Formula & System & Method & Remark & N↑ − N↓ in the atom's Voronoi cell [electrons] \\
\hline
diamond cubic Si & divacancy, charge +1, spin 1/2, about C2h symmetry, nucleus: Si with 4 Si at 2.35 to 2.37 Å, 5.91 Å from the atom with the most spin, mean of 4 alike & DD-PBE0 on HSE06 geometries & the ground state is unsure; not the lowest state that a search found & 0.009 \\